Computed values

According to MS0, the ordered Sc$_{0.25}$In$_{0.5}$Al$_{0.25}$N (1 0 0) surface (I-4, #82) (12.0 Å thick film) (remark: doubtful: it includes the strain energy of another functional's geometry) has a surface energy of 2.90 J/m².